r2SCAN+rVV10//rev-vdW-DF2 gives the CH2NH adsorbate on the Ni/Si-terminated NiSi(111) facet (remark: the same calculation in rev-vdW-DF2 missed its lab check on binding energies) a harmonic Gibbs free energy of adsorption at 10 Pa and 200 °C of -1.38 eV, a harmonic Gibbs free energy of adsorption at 10 Pa and 300 °C of -1.10 eV and a harmonic Gibbs free energy of adsorption at 10 Pa and 400 °C of -0.82 eV. rev-vdW-DF2//r2SCAN+rVV10 gives adsorbed MoF6 on hydroxylated hexagonal-phase La2O3(0001) with a hydroxyl density of 10.0 OH nm⁻² (molecular adsorbate, areal density 0.83 nm⁻²) (remark: not checked against measurements; one of several forms of this termination; the surface is metastable, as it has a lower form; a bond of the surface opens) an E_ads (negative for stable adsorption) of -3.10 eV. r2SCAN+rVV10 gives Al6 cluster adsorbed on the bare theta-TaN(0001) surface with Ta termination (prior to any reaction with the substrate) (remark: this method missed its lab check; the program warned about an electronic state; the slab's magnetism may be an artefact) an energy of the heaped or upright form less the flat-lying form of 1.65 eV. ωB97X-D3(BJ) gives gaseous GeHBr (name: bromogermylene) a net Hirshfeld charge on the Ge atom of 0.28 e, a net Hirshfeld charge on the H atom of -0.10 e and a net Hirshfeld charge on the Br atom of -0.18 e. PBEsol gives Mg at the Σ9 (111)/(-1-15)[1-10] asymmetric tilt grain boundary in fcc Cu (one solute atom per 1.00 nm²) (remark: only its sign in r2SCAN was checked against measurements) a Rice-Wang change in work of separation per solute atom, solute at its most stable site on either fracture surface (negative if embrittling) of -0.39 eV. PBE0-D3(BJ)//ωB97X-D3(BJ) gives the gas-phase dissociative electron attachment e⁻ + SbCl2I → SbClI⁻ + Cl (remark: not checked against measurements; a ground state's spin is unsure) a 0 K thermochemical limit for the reaction of 1.27 eV. rev-vdW-DF2//r2SCAN+rVV10 predicts that Hf(NEt2)4 adsorbed on Si(100)-(2×1), with one Cl on each dimer atom (molecular adsorbate, areal density 0.42 nm⁻²) (remark: not checked against measurements; the gap nearly closes, so it's sensitive to the cell and method) has an E_ads (negative for stable adsorption) of -0.65 eV. B3LYP-D4/C-PCM gives the first transition state in the aqueous cleavage of the Si-N bond of Si(NHSiH3)3-NH2 (a cluster model of silicon nitride) by HF2⁻ with NH4⁺ (3 further explicit waters, etchant at 1 mol/L, its parts already together, associative path; at this point: Si-F forms) a Si–N_LG distance (LG: leaving group) of 1.845 angstrom, a magnitude of the imaginary wavenumber of 100 cm-1, a d(Si–F) of the forming bond of 2.341 angstrom and a forming bond–leaving group bond angle of 78 °. PBEsol ΔSCF on r2SCAN+rVV10 geometries predicts that an O atom (bonded to H and C, and to Hf of the surface; donating an H bond to O) of intact adsorbed acetylacetone (enol) on bare monoclinic HfO2(-111) (coverage 0.76 per nm²) (remark: its lab check passed, but had no case like this; at best metastable, as a reacted form is lower) has an O 1s binding energy (referenced to the vacuum level of the adsorbate-free surface, calibrated to one measured line) of 538.04 eV and an O 1s chemical shift referenced to the substrate's own O 1s line of 2.39 eV. r2SCAN on HSE06 geometries gives the C_N-H_i complex in sinoite (disilicon dinitride oxide) (charge -1, spin 1/2, about C1 symmetry, nucleus: Si with 1 O at 1.64 Å, 2 N at 1.73 to 1.74 Å and 1 C at 1.77 Å, 2.21 Å from the atom with the most spin) (remark: this charge is never the stable one) a N↑ − N↓ in the atom's Voronoi cell of 0.001 electrons. binary-encounter-Bethe (BEB) theory on Hartree-Fock orbitals with an ωB97M-V threshold predicts that gaseous PCl2(SMe) (name: dichloro(methanethiolato)phosphine) (remark: not checked against measurements) has a maximum total electron-impact ionization cross section of 15.7 Å² and a peak position of the electron-impact ionization cross section of 68 eV. transition-state theory on rev-vdW-DF2//r2SCAN+rVV10 predicts that (1-ethyl-1,4-cyclohexadiene)(ethylbenzene)ruthenium adsorbed on a full inhibitor layer of bis(dimethylamino)dimethylsilane (bound by SiMe2(NMe2)2 + H* → SiC4H12N* + C2H7N; 2.1 per nm²) on a-SiO2 with an OH site density of 4.1 sites/nm² (surface cell area 1.45 nm²) (remark: not checked against measurements; one patch of a glass that a learned potential made; the slab has a lower form; with estimated vibrations) has an Arrhenius desorption activation energy of the intact molecule at 250 °C of 0.68 eV, a log10 of the rate constant for non-dissociative desorption in s⁻¹ at 150 °C of 11.0 and a log10 of the rate constant for non-dissociative desorption in s⁻¹ at 250 °C of 12.6. ωB97M-V/C-PCM//B3LYP-D4 predicts that the aqueous cleavage of the Si-O bond of Si(OSi(OH)3)(OH)2-OSi(OH)3 (a cluster model of SiO2) by F⁻ (associative pathway, 3 additional explicit waters, etchant concentration 1 mol/L) (remark: this method missed its lab check) has a largest free energy barrier at 25 °C measured from the reactants or any preceding minimum of 51.4 kJ mol⁻¹ and a per-bond log10 TST rate (rate in s⁻¹) for 1 M etchant at T = 25 °C of 3.8. r2SCAN+rVV10 predicts that the reaction Cl* + H* → HCl (ligand's removal by adsorbed hydrogen; following HCl → Cl* + H*) on clean W(110) (1.13 nm² supercell) has a transition-state interatomic distance of the H–Cl bond made in the reaction of 1.31 angstrom, a length of the shortest of 3 scissile H–W bonds in the TS geometry of 3.11 angstrom, a length of the longest of 3 scissile H–W bonds in the TS geometry of 4.63 angstrom, a length of the shortest of 3 scissile Cl–W bonds in the TS geometry of 2.71 angstrom, a length of the longest of 3 scissile Cl–W bonds in the TS geometry of 3.94 angstrom and a lower bound on ν_imag at the transition state of 314 cm-1. r2SCAN+rVV10 predicts that the reaction O-H* + WF6 → O-WF5* + HF at a full inhibitor layer of bis(dimethylamino)dimethylsilane (bound by SiMe2(NMe2)2 + H* → SiC4H12N* + C2H7N; 1.8 per nm²), less one molecule per cell, on a-Al2O3 with an OH site density of 7.2 sites/nm² (surface cell area 1.11 nm²) (remark: one patch of a glass that a learned potential made; the slab has a lower form) has a transition-state H–F distance (reacting atoms) of 1.14 angstrom, a transition-state W–O distance (reacting atoms) of 1.93 angstrom, a transition-state O–H distance (reacting atoms) of 1.21 angstrom and a transition-state W–F distance (reacting atoms) of 2.24 angstrom. scalar-relativistic r2SCAN gives an isolated pair of neutral B and C atoms (lowest electronic state found, positive if the C end is positive) a dipole at 0.25 Å internuclear separation of 1.26 D, a dipole at 0.3 Å internuclear separation of 0.97 D, a dipole at 0.35 Å internuclear separation of 0.76 D, a dipole at 0.4 Å internuclear separation of 0.60 D, a dipole at 0.45 Å internuclear separation of 0.48 D and a dipole at 0.5 Å internuclear separation of 0.41 D. RPBE//rev-vdW-DF2 gives the decomposition of adsorbed cyclo[CH(O)CH2CH2CHCHCH] to adsorbed 1,3-cyclohexadiene and adsorbed O on Mo(110) (chd: 1,3-cyclohexadiene) an activation energy (Ea) relative to the adsorbed reactant state of 0.34 eV. LAK on r2SCAN geometries gives an O atom (bonded to 3 In and 1 Zn at 1.92 to 2.21 Å) in amorphous oxide with a metal composition of In:Ga:Zn = 1:1:4 (non-defective cell, melt-quench realization 2) (remark: such values missed their lab check; a learned potential made the glass) a nuclear quadrupole coupling constant C_Q of ¹⁷O of 2.31 MHz. PBE0-D3(BJ)/SMD//B3LYP-D4 predicts that the aqueous oxidation of the Si-Si bond of SiF-Si at a corner of a ten-atom cage cut from silicon and capped with H, as on a (111) face (a cluster model of silicon) by peracetic acid (3 additional explicit water molecules, 1 M etchant, stepwise oxidation) (remark: this method missed its lab check; in ωB97M-V/SMD it lies below a neighboring minimum, so is no barrier from that side) has a ΔG_TS1 referenced to the separate reactants (Si–O bond making and H transfer, T = 25 °C) of 69.6 kJ mol⁻¹. ωB97X-D3(BJ) gives the gas-phase reaction MoOF4 + HOSiH2OSiH2OH → Mo(OSiH2OSiH2OH)(OH)F4 (path: proton relay through the neighboring OH; second reactant: a molecular model of a pair of neighbouring silanols; surface modeled: silica) a singlet TS entropy relative to isolated reactants (T = 298 K, p = 1 bar) of -213.6 J/(mol K) and a ZPE(TS) − ΣZPE(isolated reactants) for the singlet path of 2.8 kJ mol⁻¹. harmonic transition-state theory on r2SCAN+rVV10//rev-vdW-DF2 gives CF2O(a) → CF2(a) + O(a) on the Rh(111) facet (remark: the same calculation in rev-vdW-DF2 missed its lab check on barriers; the slab's lower magnetic state isn't used) a log10(k1/s⁻¹), forward step, T = 200 °C of 2.3, a log10(k1/s⁻¹), forward step, T = 300 °C of 4.2, a log10(k1/s⁻¹), forward step, T = 400 °C of 5.5, a log10 of the backward rate constant in site⁻¹ s⁻¹ at 300 °C and unit coverages of 3.0 and a common logarithm of the reaction probability per molecule striking the surface from the gas at 300 °C of -5.5. LAK + defect scattering theory gives C substituting for Al in an off-center position in Ni2Al3 [P-3m1] (2d Wyckoff site of Al) (remark: not checked against measurements) a Δρ0,avg/c in the dilute limit of 15.6 μΩ cm per at.%. PBE0-D3(BJ)//ωB97X-D3(BJ) gives cleavage of the CoCl(OH2)–Cl bond in gas-phase CoCl2(OH2) (remark: not checked against measurements) a BDE at 0 K of 3.84 eV. ωB97M-V/SMD//B3LYP-D4 predicts that the second intermediate in the aqueous cleavage of the Si-O bond of SiF3-OSi(OH)2F (a cluster model of SiO2) by F⁻ (3 further explicit waters, etchant at 1 mol/L, associative path; at this point: adduct) has a Wiberg index of the scissile Si–O bond to the leaving group of 0.56, an intrinsic atomic orbital partial charge on the central silicon atom of 1.98 e and an IAO charge on the leaving O of -1.04 e. HSE06 predicts that Si_Hf in hafnium(IV) silicate (HfSiO4) [I41/amd] (lowest-energy configuration for each charge state) (remark: not checked against measurements) has an acceptor ionization energy (0/-1) of 5.17 eV, a pressure coefficient of ε(0/-1) − EV of 71 meV/GPa and a pressure coefficient of the (0/-1) transition level relative to the conduction band, as depth below the CBM of -46 meV/GPa. r2SCAN gives an O atom (bonded to 1 In and 3 Ga; 3.68 Å from the defect) at an O vacancy holding two H (charge +2; as one H on metal and a hydroxyl; the missing O was bonded to 3 In and 1 Zn; nearest metals In at 2.1 Å, In at 2.1 Å, In at 2.6 Å, Zn at 2.7 Å and Ga at 3.2 Å) in a-InGaZnO4 (cooling rate 3 K/ps) (remark: such values missed their lab check; a learned potential made the glass) a nuclear quadrupole coupling constant C_Q of ¹⁷O of -2.70 MHz and a ηQ of 0.42. rev-vdW-DF2//r2SCAN+rVV10 gives the etch step (*Ge)2(*GeCl)GeCl + H2O(g) → (*Ge)2(*GeCl)Ge(OH) + HCl(g) (H2O replacing Cl) on Ge(100)-2×1 with the dangling bond of every dimer atom saturated by one Cl (cell area 1.28 nm²) (remark: r2SCAN+rVV10 missed its lab check on barriers) an activation energy Ea with respect to the adsorbed reactant state of 0.79 eV, a transition-state energy minus the sum of the isolated reactant energies of 0.26 eV, a backward barrier from the surface-bound products of -0.03 eV and an overall activation barrier including desorption (largest uphill energy difference from any state to a later one) of 1.10 eV. ωB97M-V without VV10//ωB97X-D3(BJ) predicts that gaseous BClBr2 (name: dibromochloroborane) has a dipole moment of 0.01 D and an average static electronic dipole polarizability of 10.5 Å³. HISS predicts that oxygen vacancy near the SiO2/GaN(1-100) interface (at a depth of 0.7 Å in amorphous SiO2 from interface 2, with 1 Ga and 1 Si nearest neighbors) (remark: one site in one model; a metastable level in HSE06; not converged with the cell's size; the same calculation in HSE06 missed its lab check) has a thermodynamic charge-state transition energy (+2/+1) from the valence band top of GaN of 2.25 eV and a thermodynamic charge-state transition energy (+1/0) from the valence band top of GaN of 1.44 eV. CCSD(T)//PBE0-D3(BJ) predicts that the gas-phase reaction GeF2Cl2 → GeF2Cl + Cl has a bond dissociation enthalpy at 298 K of 388.4 kJ mol⁻¹. unimolecular rate theory on CCSD(T)//PBE0-D3(BJ) gives gaseous CH2CHCHCO (10 Pa in 100 Pa N2) (remark: the same calculation in ωB97M-V missed its lab check on main-group rates; faster routes may be missing; the fastest channel needs a change of spin, so may be far slower; a large T1 diagnostic; a species has a lower, rearranged form) a log k upper limit (base 10, k in s⁻¹) for total one-step unimolecular decomposition at 100 °C of -19.0, a log k upper limit (base 10, k in s⁻¹) for total one-step unimolecular decomposition at 200 °C of -11.4, a log k upper limit (base 10, k in s⁻¹) for total one-step unimolecular decomposition at 300 °C of -6.7, a log k upper limit (base 10, k in s⁻¹) for total one-step unimolecular decomposition at 400 °C of -3.5 and a T at which k_uni,max = 0.01 s⁻¹ (upper bound, all one-step unimolecular decomposition channels) of 465 °C. RPBE on rescaled rev-vdW-DF2 geometries predicts that a substitutional aluminum impurity on a host site 2.3 Å below the stepped (10-15) face of ruthenium (remark: the same calculation in rev-vdW-DF2 missed its lab check on pure metals) has an E_sub (Al replacing Ru, solid Al and Ru as references) of -1.07 eV and an E_seg (vs. equivalent site 3.9 Å deep, negative when this site is preferred) of -0.28 eV.